DFT results

| compound | space group | expt. | method | bulk elastic modulus [GPa] |
|---|---|---|---|---|
| Be2Zn2Te3S | Pm | - | SevenNet-l3i5+D3(BJ) (machine-learned potential) | 53 |
| ZrGeO4 | C2/m | ZrGeO4 (I41/a): bulk modulus 238 GPa | PBEsol | 141 |
| NiV2Te4 | C2/m | - | MACE-MPA-0 (machine-learned potential) | 56 |
| tetragonal NbW₃ | P4₂/mmc, #131 | - | PBEsol | 282 |